- rhombohedral InAlSb2 in R3m: PBE+D3 (remark: doubtful: it includes the strain energy of another functional's geometry) formation energy -0.14 eV/atom
- hexagonal RbC8 in P6/mmm, (10-10) slab, 12.8 Å thick: DFT (LDA) N(E) within ~0.2 eV of E_F 0.533 states/eV per atom